DFT results

Within r²SCAN, Al5Mn2Sc (I4/mmm, #139) is found to have a cell length a of 3.975 Å, a cell length c of 15.64 Å, a calculated density of 3.894 g/cc, a ⟨d_NN⟩ of 2.639 Å, a minimum distance from Al to its nearest neighbors of 2.582 Å and a longest Al bond length in the first coordination shell of 2.924 Å.